First-principles data

InGaZnO₄ in the amorphous state, O atom (neighbours Ga at 1.89 Å (which has 4 O), Ga at 1.92 Å (4 O), In at 2.20 Å (5 O), Zn at 2.20 Å (5 O); 2.54 Å from the defect) at an O vacancy (charge +2; the missing O was bonded to 3 In and 1 Ga; nearest metals Ga at 2.2 Å, In at 2.2 Å, In at 2.3 Å, In at 2.6 Å and Ga at 3.4 Å)
functional: HSE06 on r2SCAN geometries
remark: such values missed their lab check; a learned potential made the glass
quadrupole coupling C_Q of ¹⁷O: 1.98 MHz
field-gradient asymmetry η: 0.55